DFT results

r2SCAN+SOC run on MgAgCu2 (space group I4/mmm), (100) surface, 9.6 Å film finished: electronic density of states near the Fermi level (within about 0.2 eV) = 0.413 states/eV per atom
GGA-PBEsol run on LaAuAl(100) surface (space group Imm2, No. 44), 9.2 Å thick film finished: electronic density of states near the Fermi level (within about 0.2 eV) = 0.872 states/eV per atom
HSE run on GaAl3N3As (space group P3m1) finished: electronic density of states near the Fermi level (within about 0.2 eV) = 0.049 states/eV per atom
HSE12s run on In2Te(100) surface (space group Cmcm, No. 63), 4.3 Å thick film (remark: doubtful) finished: electronic density of states near the Fermi level (within about 0.2 eV) = 0.278 states/eV per atom
SCAN+rVV10 run on BaGaAl(11-20) surface (space group P-6m2, No. 187), 17.7 Å thick film finished: electronic density of states near the Fermi level (within about 0.2 eV) = 0.648 states/eV per atom
r2SCAN+SOC run on Sc5Sb4S (space group I4/mmm, No. 139) finished: electronic density of states near the Fermi level (within about 0.2 eV) = 0.264 states/eV per atom
GGA-PBEsol run on Sc2PtSn (space group P21/m), (010) surface, 8.8 Å film finished: electronic density of states near the Fermi level (within about 0.2 eV) = 0.608 states/eV per atom
GGA-PBEsol run on BaRhPtIn2 (space group P4/nmm, No. 129) finished: electronic density of states near the Fermi level (within about 0.2 eV) = 0.467 states/eV per atom, isotropic shear modulus μ (Hill approximation) = 18.09 GPa, aggregate Young's modulus Y (VRH) = 50.71 GPa, C11 = 113.3 GPa, C12 = 64.39 GPa, C13 = 74.95 GPa
v2-sregTM run on La6In2Sb (space group P-62m, No. 189) finished: electronic density of states near the Fermi level (within about 0.2 eV) = 1.240 states/eV per atom
optB88-vdW run on ScPd2Ga(10-10) surface (space group P63/mmc, No. 194), 3.7 Å thick film finished: electronic density of states near the Fermi level (within about 0.2 eV) = 0.674 states/eV per atom
GGA-PBEsol run on SmTlS2 (space group R-3m, No. 166) finished: electronic density of states near the Fermi level (within about 0.2 eV) = 2.199 states/eV per atom, average Fermi velocity = 0.600 10⁵ m/s, spin polarisation of the electronic states near the Fermi level = 97.39 %, maximum local spin moment = 5.252 Bohr magnetons
vdW-DF3-opt2 run on Ti5In2Bi(100) surface (space group I4/mmm, No. 139), 10.4 Å thick film finished: electronic density of states near the Fermi level (within about 0.2 eV) = 1.111 states/eV per atom